DFT results

[ωB97X-D3(BJ)] gaseous SbCl3(SMe2), name: trichloro(dimethyl sulfide)antimony: maximum bond angle θ(Cl-Sb-S) = 170 degrees